First-principles data

compound  system  functional  remark  net Rh growth per cycle (400 °C) [atoms/nm²]
thermal atomic layer deposition of Rh on Rh(211) from Rh(acac)(CO)2 and HCOOH, with the metal precursor dosed first  doses: 10 Pa for 2 s then 100 Pa for 10 s, with 5 s purges, acac: acetylacetonate  a mean-field microkinetic model on r2SCAN+rVV10//rev-vdW-DF2 (worse than guessing on published processes)  this model missed its lab check; every site acts as a step edge in the model; the precursor already loosens a ligand as it lands; the model has no sink for the precursor's carbon, so any that stays limits growth; the slab's lower magnetic state isn't used; self-limited growth  3.6